First-principles data

Calculations on InGaAl3Sb5 (No. 8) with LAK (remark: doubtful: it includes the strain energy of another functional's geometry) yield a formation energy referenced to the Imm2 phases of Ga2Al3Sb5 and In2Al3Sb5 of 2.261 meV per atom.